At the PET-OMAD-S (machine-learned potential) level, Ga5Al3Sb3As5 (P3m1) shows a compression modulus of 58 GPa.